- WCrPd4 in P4/mmm: PET-OMat-S (machine-learned potential) (remark: not the ground state) formation enthalpy -0.03 eV/atom
- Hf-Zn compound Hf5Zn3 in No. 123, -3% biaxial strain in the (001) plane: HSE06 calculated band gap Eg 0.00 eV
- IrCo2 in Fd-3m: HSE06 magnetic moment per atom 1.64 Bohr magnetons per atom
- SrPd2SnP (strontium palladium tin phosphide) in No. 107, +1.2% biaxial strain in the (001) plane: LDA D(E) averaged from about 0.2 eV below to about 0.2 eV above EF 0.431 states/eV per atom
- Ta-Cr-Mo compound Ta3Cr2Mo4 in No. 164: r²SCAN average volume per atom 15.4 Å^3/atom
- Ca6SSe3Te2 in No. 12: SevenNet-l3i5 (machine-learned potential) (remark: without LO-TO splitting) highest optical phonon frequency at Γ 238 cm⁻¹
- V2GaS4 in I41/amd, -1% uniaxial strain along [110]: PBEsol lattice parameter along the a axis 6.981 Å, cell length c 10.02 Å, ρ 4.080 g/cm^3, average nearest-neighbor distance 2.313 Å, shortest center-to-vertex distance in the V coordination polyhedron 2.403 Å, distance from vanadium to the furthest atom in its first coordination sphere 2.414 Å
- ZnAl2B6 in P6/mmm: HSE06 (remark: without LO-TO splitting) highest optical phonon frequency at Γ 981 cm⁻¹